Simulation summary

We ran transition-state theory on optB88-vdW//r2SCAN+rVV10 on dichlorobis(cyclopentadienyl)hafnium adsorbed on a full inhibitor layer of acetylacetone (enol) (bound by Hacac → C5H7O2* + ½ H2; 2.7 per nm²) on bare (111) face of copper (1.48 nm² of surface per supercell) (remark: not checked against measurements; the inhibitors move aside, over an unknown barrier; with estimated vibrations) and found that its Arrhenius E_des for intact molecular desorption at 250 °C is 0.92 eV, its log10 of the molecular desorption rate constant in s⁻¹ at 150 °C is 6.7, its log10 of the molecular desorption rate constant in s⁻¹ at 250 °C is 8.8 and its log10 of the molecular desorption rate constant in s⁻¹ at 350 °C is 10.2.
When single Sn atom on free-standing monolayer 1H-WS2 with a V_WS3 vacancy complex (one W and three neighbouring S, cut from the upper face) is calculated with r2SCAN+rVV10 (remark: this method missed its lab check), the E_ads at the most favorable site, referenced to the isolated atom, positive for binding is 3.23 eV, the saddle-point energy for passing through, measured from the free-atom limit is -2.36 eV, the energy at the most stable site relative to bulk Sn is 0.16 eV, the relative energy of the pass-through transition state (zero: Sn atom in its bulk) is 1.03 eV, the ΔE_min (ref. adatom on pristine sheet) is -2.22 eV and the transition-state energy of through-layer migration, adatom on the pristine layer as reference is -1.34 eV.